Computed values

crystal  case  functional  remark  result
(100) silicon with a 2×1 dimer reconstruction and every dimer atom singly H-terminated  etch step H2O2(g) → H2O (near the surface, with no covalent bond to it) + O (on the site's neighbour Si and a further Si), with the surface's Si-Si parted (the first reaction of H2O2 near the C-Si back bond of (*Si)2(*SiH)CH; C in place of the reacting Si atom), computational cell spanning 1.18 nm² in the surface plane  HSE06-D3(BJ)//r2SCAN+rVV10  r2SCAN+rVV10 missed its lab check on barriers; another bond may react more easily  activation barrier (from the adsorbed state) 0.85 eV; transition-state energy (relative to the separated reactants) 0.51 eV; reverse barrier 5.98 eV; overall barrier (largest rise from any state to a later one) 0.85 eV
α-cristobalite SiO2 cut along the (101) plane and hydroxylated to 4.9 Q³ Si–OH groups per nm²  etch step (*NH)SiF2(CH3) + H2O(g) → *NH2 + SiF2(CH3)(OH)(g) (H2O breaking the last Si-N back bond), computational cell spanning 1.63 nm² in the surface plane  HSE06-D3(BJ)//r2SCAN+rVV10 with a CCSD(T) cluster correction  r2SCAN+rVV10 missed its lab check on barriers  activation barrier (from the adsorbed state) 1.41 eV; transition-state energy (relative to the separated reactants) 0.77 eV; reverse barrier (from the adsorbed products) 1.39 eV
bare Ge(100), with buckled dimers (p(2×2))  reaction WF5* → WF4* + F* (further dissociation; following WF6 → WF5* + F*; the grafted W is bonded to one Ge of the surface), 1.28 nm² cell  HSE06-D3(BJ)//r2SCAN+rVV10  not checked against measurements  activation barrier 0.81 eV; reverse barrier 0.47 eV
β-Si3N4(0001) surface with 6.0 OH groups and 6.0 NH groups per nm²  etch step (*N)2(*NH)SiF + HF(g) → (*N)(*NH)SiF2 + *NH (HF breaking the Si-N back bond (to *N)), computational cell spanning 1.50 nm² in the surface plane  HSE06-D3(BJ)//r2SCAN+rVV10 with a CCSD(T) cluster correction  r2SCAN+rVV10 missed its lab check on barriers; a higher saddle may lie on the way; the saddle may be that of another motion; the surface is metastable, as it has a lower form  activation barrier (from the adsorbed state) 1.42 eV
(0001) surface of α-Al2O3, hydroxylated with 15.3 bridging OH per nm²  reaction O-H* + SiI4 → O-SiI3* + HI (first ligand exchange), calculated in a cell of 1.37 square nanometers  rev-vdW-DF2//r2SCAN+rVV10  r2SCAN+rVV10 missed its lab check on barriers  activation barrier (from the adsorbed state) 1.20 eV; transition-state energy (relative to the separated reactants) 0.59 eV; reverse barrier (from an intermediate) 1.43 eV; overall barrier (largest rise from any state to a later one, desorption included) 1.20 eV